Computed values

Formula	Space group	Theory	Electrons per atom (filled shells, Y 4d)	Band centre from the Fermi level (filled shells, Y 4d) [eV]	Electrons per atom (filled shells, Cu 3d)	Band centre from the Fermi level (filled shells, Cu 3d) [eV]	Electrons per atom (filled shells, S 3p)	Band centre from the Fermi level (filled shells, S 3p) [eV]
Y3CuS2	#71	DFT (r2SCAN)	2.2	-2.60	9.7	-3.16	4.6	-4.81